DFT results

With DFT-r2SCAN, we obtain for Sb on Ge's site at the perfect screw dislocation in Ge (Fd-3m) (Burgers vector 1/2⟨110⟩, line along ⟨110⟩, core structure: glide set, reconstructed with a double period, one defect per 16.1 Å of line) (remark: this method missed its lab check in Si) a binding energy to the dislocation (positive if they attract, Fermi level 0.05 eV above the valence band) of 0.25 eV and a binding energy to the dislocation (positive if they attract, Fermi level 0.15 eV above the valence band) of 0.25 eV. With LAK + Boltzmann transport, we obtain for fcc Cu(100) slab with one S adsorbate atom per surface supercell (A = 102 Å² per surface cell) (remark: the same calculation in r2SCAN missed its lab check) a diffuseness 1 - p of electron scattering (share of drift momentum lost, 0 if specular) of 0.386, an added resistivity times thickness per surface of a thick film of 4.40 μΩ cm nm, a diffuse-scattering cross-section per defect of 38.7 Å² and a rise in resistivity times thickness over the clean surface's, scaled to one defect per nm² of 4.42 μΩ cm nm. With DFT-r2SCAN, we obtain for substitutional N at the O site in amorphous InGaZnO₄ quenched at 3 K/ps (O site originally coordinated by Ga (1.87 Å), Zn (2.06 Å) and In (2.12 Å)) (remark: a learned potential made the glass; not checked against measurements, and a related check on crystals missed; a single hole may be bound too weakly; one site in one model) a transition level below conduction band (+1/0) of 0.86 eV, a transition level below conduction band (0/-1) of 0.88 eV, a transition level above valence band (+1/0) of 0.49 eV and a transition level above valence band (0/-1) of 0.47 eV. With PBEsol ΔSCF on r²SCAN+rVV10 geometries, we obtain for a Zr atom (bonded to 3 N and 5 C, and to Si of the surface) of intact adsorbed ZrCp(NMe2)3 on bare Si(100), with buckled dimers (p(2×2)) (coverage 0.85 per nm²) (remark: not checked against measurements; partly dissociated, with a bond stretched by over 18%; less sure, as electrons probably drifted into a level that the hole pulls down; less sure for a transition metal in a compound) a core-level Zr 3d5/2 binding-energy shift (relative to Zr bonded to 3 N and 5 C in gaseous ZrCp(NMe2)3) of 0.76 eV. Calculations on the gas-phase dissociation MoCpMe(CO) → MoCp(CO) + CH3 with r²SCAN-D4//ωB97X-D3(BJ) (remark: not checked against measurements; a ground state's spin is unsure) yield a bond dissociation energy at 0 K of 2.38 eV. Calculations on the saddle point for C migration into the Pd(100) surface (1.6 carbon atoms nm⁻², on the path linking the energetically preferred surface and subsurface (to 2.15 Å depth) positions) with rev-vdW-DF2 yield a vibrational frequency of C in the fixed host (lower of two modes across the path) of 494 cm⁻¹ and a vibrational frequency of C in the fixed host (higher of two modes across the path) of 747 cm⁻¹. Calculations on an O atom (bonded to 4 Zn; 3.17 Å from the defect) at an O vacancy (charge +2; the missing O was bonded to 1 Ga and 3 Zn; nearest metals Ga at 2.1 Å, Zn at 2.2 Å, Zn at 2.4 Å, Zn at 3.1 Å and Zn at 3.1 Å) in amorphous GaZnO_x (Ga/Zn = 1/2) with DFT-r2SCAN (remark: such values missed their lab check; a learned potential made the glass) yield a quadrupole coupling C_Q of ¹⁷O of 2.09 MHz and a field-gradient asymmetry η of 0.34. Calculations on Y₂Mo₃Si₄ (P2₁/c, no. 14) (r²SCAN meta-GGA geometry, axes labelled b, a, c from longest to shortest) with r²SCAN + SOC + Boltzmann transport with a constant mean free path (remark: not checked against measurements) yield a transverse orbital magnetoresistance Δρ/ρ (averaged over three axes, with field times mean free path at 100 T nm) of 4.1 %, a transverse orbital magnetoresistance Δρ/ρ (averaged over three axes, with field times mean free path at 1000 T nm) of 110 %, a longitudinal orbital magnetoresistance Δρ/ρ (averaged over three axes, with field times mean free path at 100 T nm) of 1.8 % and a longitudinal orbital magnetoresistance Δρ/ρ (averaged over three axes, with field times mean free path at 1000 T nm) of 29 %. Calculations on one H2O molecule in bond-switching model of amorphous SiO₂ at normal density (at the bottleneck of one simulation cell, within a ring of 8 Si and 8 O, centered 1.98 Å from the nearest atom of the unperturbed glass, shortest contact H···O 1.60 Å) with transition-state theory on r²SCAN+rVV10 (remark: not checked against measurements; the glass is a bond-switching model; may hold only below about 10^4 Pa; uncertain by an order of magnitude or more; a real film may be far more permeable) yield a log10 of the permeability in mol/(m s Pa) (that cell's, dilute gas, 25 °C) of -25.0. Calculations on the reaction Si-CH3 + H2 → Si-H + CH4 of one molecule with one Si-CH3 bond in amorphous carbon-doped silicon oxide (SiCOH) with a methyl/Si molar ratio of two thirds (represented by Si₂₇C₁₈O₄₅H₅₄) (one bond selected for low E_TS, r = 1.84 Å, θ(Si–C–X) = 110°/111°/112°, nearest neighbors of attacked Si: 3 O and 1 C, of leaving C: 3 H and 1 Si) with PBE0-D3(BJ) on r²SCAN+rVV10 geometries (remark: not checked against measurements; the glass is a bond-switching model) yield an energy of the molecule beside the bond before it reacts (relative to the free gas and the empty glass) of -0.13 eV. With r²SCAN+rVV10, we obtain for a rearranged form of bare monoclinic HfO2(001), after adsorbing 11.4 HF per nm² (1.05 nm² cell) (remark: a rebuilt layer, which a real surface needn't reach; from a provisional projection) a mean H-O ICOHP (added H bonded to 1 O) of -9.23 eV and a mean H-O bond order ICOBI (added H bonded to 1 O) of 0.75. Calculations on Cr on free-standing 1L h-BN with a V_B under +4% biaxial strain (tensile) (adsorption site, 71-atom periodic sheet) with HSE06+rVV10 on r²SCAN+rVV10 geometries yield a highest filled level relative to the vacuum (on the atom's side) of -6.16 eV and a lowest empty level relative to the vacuum (on the atom's side) of -2.19 eV.